Formula & Functional & Remark & E_a from the adsorbed reactant [eV] \\
\hline
the reaction IrH(CO)* → Ir(CO)* + H* on Ir(111) & rev-vdW-DF2 & this method missed its lab check & 0.30 \\
the reaction CH2C(C)CCCH* → CH2C(C)C* + CHC* on Ru(10-15) & optB88-vdW//rev-vdW-DF2 & the same calculation in rev-vdW-DF2 missed its lab check & 1.07 \\
reaction Al(CH3)(Cp)* → Al(CH3)* + (Cp)* on Al-terminated RuAl(100) & RPBE//rev-vdW-DF2 & - & 0.42 \\
cyclo[CH(SiI)CHCHCHCH]* ⟶ (Cp)* + SiI* on NiSi(111) with mixed Ni/Si termination & r2SCAN+rVV10//rev-vdW-DF2 & the same calculation in rev-vdW-DF2 missed its lab check; the barrier may be too low, as DFT didn't follow the whole path & 0.65 \\